[HSE06 + transition-state theory with r²SCAN prefactors] interstitial H in amorphous InGaZnO4 (cooled at 270 K/ps), 168-atom sample no. 7 (remark: a learned potential made the glass; the activation energy is too high, to judge by measurements): Ea of defect diffusion in charge state +1, 100–400 °C = 1.28 eV, log10 of the diffusion prefactor in cm²/s (charge +1, 100 to 400 °C) = -0.8
[r²SCAN] amorphous-phase In₂O₃, O atom (bonded to 3 In at 2.08 to 2.11 Å), melt-quench model no. 1, without defects (remark: such values missed their lab check; a learned potential made the glass): nuclear quadrupole coupling constant C_Q of ¹⁷O = 4.52 MHz, electric field gradient asymmetry parameter = 0.58
[HSE] sinoite (Si₂N₂O), substitutional zinc on the silicon site (ZnSi), charge +1, spin 3/2, about C1 symmetry, nucleus: Zn with 1 O at 1.81 Å and 3 N at 1.92 to 1.97 Å, part of the defect, 1.97 Å from the atom with the most spin (remark: not fully relaxed; the isotropic part lacks core polarization): zinc-67 hyperfine interaction along the principal axis of weakest coupling = -16.1 MHz, ⁶⁷Zn principal hyperfine coupling constant (intermediate in magnitude) = -20.2 MHz, ⁶⁷Zn HFC tensor eigenvalue of greatest magnitude = -21.9 MHz
[r²SCAN + transition-state theory with a kT/h prefactor] V_O near the a-Al₂O₃/a-InGaZn₄O₇ interface, 0.2 Å into the amorphous InGaZn4O7 from interface 2, total charge +2, reaction: H in the O vacancy + H on a nearby anion → the vacancy + H2 (remark: one path at one site in one model; not checked against measurements): lg(kf/s⁻¹), ZPE-corrected, at 125 °C = 5.1, lg(kf/s⁻¹), ZPE-corrected, at 400 °C = 8.5, log10 kr (s⁻¹, ZPE-corrected, T = 125 °C) = 1.9, log10 kr (s⁻¹, ZPE-corrected, T = 400 °C) = 6.6
[CCSD(T)//ωB97X-D3(BJ)] gas-phase dissociative electron attachment e⁻ + MeOH → OCH3⁻ + H, parent molecule: methanol (remark: not checked against measurements): thermodynamic energy threshold E_thr at 0 K = 2.90 eV
[transition-state theory on ωB97M-V//r²SCAN+rVV10] amorphous HfO₂ with 6.7×10¹⁴ OH/cm², reaction O-H* + HfCp(NMe2)3 → O-Hf(C5H5)(NMe2)2* + HNMe2 (HfCp(NMe2)3 = (cyclopentadienyl)tris(dimethylamido)hafnium) at a full inhibitor layer of (dimethylamino)trimethylsilane (bound by SiMe3(NMe2) + H* → SiC3H9* + C2H7N; 2.5 per nm²), supercell area 1.19 nm², p_gas = 10 Pa (remark: not checked against measurements; a surface atom is drawn up, over an unknown barrier; an unconfirmed saddle; one patch of a glass that a learned potential made; other bonds change too; the separated products may be too high; with estimated vibrations): log10 of the net turnover frequency in s⁻¹ at 150 °C, neglecting competing reactions = -20.1, log10 of the net turnover frequency in s⁻¹ at 250 °C, neglecting competing reactions = -17.6, log10 of the net turnover frequency in s⁻¹ at 350 °C, neglecting competing reactions = -15.9
[r²SCAN+rVV10] amorphous SiO2 with 4.1 OH per nm², etch step (*O)SiF3 + HF(g) → *OH + SiF4(g) (HF breaking the last Si-O back bond, with a neighbouring group of the surface as the proton's relay; once the site has reacted with 2 HF), at a site where one Si atom starts bonded to F at 1.56, F at 1.57, F at 1.57, O at 1.60 Å, 1.45 nm² cell (remark: one patch of a glass that a learned potential made; one site of one small amorphous model; the surface is metastable, as it has a lower form): length of the new O-H bond in the product (shorter of two) = 0.97 Å, length of the new O-H bond in the product (longer of two) = 0.97 Å
[r²SCAN] hcp Ru (P63/mmc), Zr migration by the vacancy mechanism, path: the lowest for long-range travel, on Ru's site, paired with a vacancy of Ru: migration barrier = 2.60 eV
[HSE06 (relaxed in HSE06)] oxygen vacancy in amorphous In–Ga–O (In:Ga = 2:1), simulation cell of 180 atoms, sample ID 8, Fermi level at the conduction band bottom, energies vs. ½O₂ (remark: a learned potential made the glass; not checked against measurements): formation energy at the most stable site in charge state +2 = 1.02 eV, formation energy at the most stable site in charge state 0 = 2.20 eV
[optB88-vdW//r²SCAN+rVV10] amorphous Si3N4 with 4.3 NH2 and 4.3 NH per nm², reaction Ru(chd)(CO)3 → Ru(chd)(CO)2* + CO (Ru(chd)(CO)3 = tricarbonyl(1,3-cyclohexadiene)ruthenium), 1.16 nm² cell (remark: r2SCAN+rVV10 missed its lab check on barriers; its edge-sharing tetrahedra may be unusually reactive; one patch of a glass that a learned potential made; the slab has a lower form): activation barrier from the adsorbed state = 1.55 eV, ETS − E(separated reactants) = 0.63 eV
[rev-vdW-DF2] the reaction Rh(MeCp)(chd)* + O* → Rh(cyclo[C(CH2)CHCHCHCH])(chd)* + OH* on Rh(211), chd: 1,3-cyclohexadiene (remark: this method missed its lab check): E_act vs. separately adsorbed reactants = 0.89 eV
[r²SCAN+rVV10] t-Hf₀.₅Zr₀.₅O₂ (100) slab in vacuum (P42/nmc, 8 cation layers), indices defined for lattice constants 3.6, 3.6, 5.2 Å, hafnium and zirconium occupying alternate planes, double-sided adsorption with 5 H₂O per side in a 37 Å² cell (remark: not checked against measurements; some molecules are loosely bound and turn easily; sensitive to the arrangement of H): average bond length of 3-fold coordinated O at the surface with the lower vacuum level = 2.11 Å, average QTAIM atomic charge of O coordinated to 3 cations at the surface with the lower vacuum level = -1.32 e, average bond length of OH bonded to 1 cation on the surface with the lower vacuum level = 2.06 Å, ⟨q_Bader⟩ for OH coordinated by 1 cation on the lower-E_vac surface = -0.69 e, mean d(cation–OH) for OH bonded to 2 cations on the face with lower E_vac = 2.21 Å, mean net charge per OH from Bader analysis (bound to 2 cations, lower-vacuum-level face) = -0.70 e
[transition-state theory on rev-vdW-DF2//r²SCAN+rVV10] otherwise clean Si(001)-2×1, with one Sn atom in the nearest like top site that isn't bonded to the site, reaction Cl* + H* → HCl(g) (recombinative desorption) at neighbouring atoms of two dimers in one row (Si-Cl and Si-H), 2.36 nm² cell (remark: r2SCAN+rVV10 missed its lab check on barriers; a state with two lone dangling bonds may have a lower, spin-polarized form; the products lie above the transition state; the saddle may be that of another motion): log10 k (k in s⁻¹) at 400 °C = -0.6, log10 k (k in s⁻¹) at 600 °C = 2.9, log10 k (k in s⁻¹) at 800 °C = 5.1, log10 k (k in s⁻¹) at 1000 °C = 6.6
[r²SCAN+rVV10] trisilylamine adsorbed on Si0.5Ge0.5(100)-(2×1), with one Cl on each dimer atom, 0.82 intact molecules per nm² (remark: one random arrangement of the alloy; at best metastable, as a reacted form is lower in r2SCAN+rVV10): Bader net charge on the adsorbed molecule or its fragments = 0.01 e, change in vacuum level on adsorption = 0.00 eV
[ωB97M-V//ωB97X-D3(BJ)] gaseous Ni(CO)3(NMe3), name: tricarbonyl(trimethylamine)nickel: change in cation energy upon geometry optimization from the neutral structure = -0.62 eV
[LAK on r²SCAN geometries] amorphous oxide of In and Ga in the atomic ratio 1:2, In atom (neighbours O at 2.07, 2.11, 2.13 and 2.24 Å; nearest metal Ga at 2.81 Å; 2.77 Å from the defect) with the most spin in its sphere at an O vacancy holding one H (charge 0; as H on metal; the missing O was bonded to 3 In and 1 Ga; nearest metals Ga at 1.8 Å, In at 2.2 Å, In at 2.4 Å, In at 2.8 Å and Ga at 3.0 Å) (remark: not checked against measurements; a learned potential made the glass; the isotropic part lacks core polarization; this form is never the stable one in HSE06): ¹¹⁵In isotropic hyperfine coupling constant = 2413 MHz, A_min(¹¹⁵In) (hyperfine principal value of smallest magnitude) = 2336 MHz, second-strongest principal hyperfine coupling to the indium-115 nucleus = 2341 MHz, ¹¹⁵In hyperfine coupling tensor principal component (largest in magnitude) = 2562 MHz
[r²SCAN ΔSCF on r²SCAN+rVV10 geometries] bare RuAl(110), surface Ru atom (bonded to H, 6 Al and 4 Ru, and to C of the adsorbate; 0.1 Å above the adsorbate-free surface's top heavy atom; one of 2 alike) beside intact adsorbed MgCp2, coverage 1.00 per nm² (remark: its lab check passed, but had no case like this; partly dissociated, with a bond stretched by over 18%; its calibration, in a metal, may not carry over; at best metastable, as a reacted form is lower): Ru 3d5/2 binding energy (referenced to the Fermi level, calibrated to one measured line) = 278.69 eV
[r²SCAN+rVV10] cluster of 4 Cu atoms on the 2×1-reconstructed Si(100) surface with one H adsorbed on each dimer atom, most stable horizontal arrangement (remark: the flat form isn't level): minimum intra-cluster Cu-Cu bond length = 2.28 Å, nearest-neighbour distance to surface H = 1.67 Å, net Bader charge of the cluster = -0.13 e, net Hirshfeld spin moment of the cluster = 0.0 Bohr magnetons, adhesion energy of the cluster to the support, without cluster relaxation energy (positive = attractive) = 5.01 eV
[rev-vdW-DF2] MoOI2 adsorbed on Mo(110) precovered with 14.3 Si per nm², 1.12 nm² cell (remark: the surface itself rearranges): net adsorbate charge (Bader partitioning of the electron density) = -1.75 e, adsorbate-induced work function change = -0.23 eV, upper end of the adsorbate's harmonic vibrational spectrum = 540 cm⁻¹
[r²SCAN + harmonic transition-state theory] VC (Fm3̄m), hydrogen hopping between interstitial positions, H₂ pressure of 1 bar, dilute-solution approximation, neglecting tunneling and compound formation (remark: not checked against measurements; run without spin, though r2SCAN would give the crystal moments): base-10 logarithm of the permeability in atoms per meter per second at 100 °C = -8.2, base-10 logarithm of the permeability in atoms per meter per second at 400 °C = 4.2, base-10 logarithm of the permeability in atoms per meter per second at 800 °C = 10.0
[B3LYP-D4/C-PCM with no outer waters] aqueous-phase [VO₂Cl(OH)]−, tetrahedral geometry, singlet state: highest harmonic vibrational frequency = 3769 cm⁻¹
[LAK on r²SCAN geometries] amorphous In-Zn oxide (In:Zn = 2:1), O atom (bonded to 3 In and 1 Zn; 3.23 Å from the defect) at an O vacancy holding two H (charge +2; as one H on metal and a hydroxyl; the missing O was bonded to 4 In; nearest metals In at 2.1 Å, In at 2.2 Å, In at 2.7 Å, In at 3.1 Å and In at 3.5 Å) (remark: such values missed their lab check; a learned potential made the glass): nuclear quadrupole coupling constant C_Q of ¹⁷O = -0.91 MHz
[r²SCAN+rVV10] Fe adatom on a free-standing 1H-MoTe₂ monolayer containing a single top-layer Te vacancy, adatom site after deposition from below (remark: this method missed its lab check): out-of-plane position relative to the sheet center plane = -2.75 Å
[optB88-vdW//rev-vdW-DF2] reaction 2 Ru(acac)3(g) + 12 SiH2Cl2(g) → Ru2Si3(s) + 9 SiCl2(g) + 9 C2H2(g) + 12 CO(g) + 21 H2(g) + 6 HCl(g), acac: acetylacetonate (remark: this method missed its lab check, putting depositions too far uphill): reaction energy (electronic) = 52.98 eV, reaction Gibbs energy at 200 °C with all gaseous species at partial pressures of 1 bar = 18.44 eV, reaction Gibbs energy at 300 °C with all gaseous species at partial pressures of 1 bar = 12.32 eV, reaction Gibbs energy at 400 °C with all gaseous species at partial pressures of 1 bar = 6.16 eV